| compound | case | theory | remark | initial-state O 1s binding-energy shift (relative to its element's mean in the defect-free film) [eV] | initial-state O 1s binding-energy shift (relative to the same atom without the defect) [eV] |
|---|---|---|---|---|---|
| amorphous InGaZnO4 | O atom (of a hydroxyl; neighbours Ga at 2.02 Å (which has 5 O), Ga at 2.08 Å (4 O), Zn at 2.10 Å (5 O); H at 0.971 Å; 0.97 Å from the defect) at an O vacancy holding two H (charge +2; as one H on metal and a hydroxyl; the missing O was bonded to 1 In and 2 Ga; nearest metals Ga at 1.9 Å, Ga at 2.1 Å, In at 2.3 Å, Zn at 2.9 Å and Zn at 3.1 Å) | r2SCAN | not checked against measurements; a learned potential made the glass; includes a lasting rearrangement of the glass; without the cell's charged background, about 0.2 eV higher per unit of positive charge; with the core hole its sign may differ | 1.19 | 1.29 |